DFT results

[r2SCAN ΔSCF] amorphous indium gallium zinc oxide with an atomic ratio of In:Ga:Zn = 2:1:3, Zn atom (neighbours O at 1.84, 1.85 and 1.96 Å; nearest metal In at 3.03 Å; 2.2 Å from the defect) at an O vacancy (charge +2; the missing O was bonded to 1 Ga and 3 Zn; nearest metals Zn at 2.2 Å, Ga at 2.2 Å, Zn at 2.2 Å, Zn at 2.6 Å and Ga at 3.2 Å) (remark: not checked against measurements; a learned potential made the glass; includes a lasting rearrangement of the glass; without the cell's charged background, about 0.2 eV higher per unit of positive charge): Zn 2p BE shift vs. mean Zn BE of the defect-free film = 0.53 eV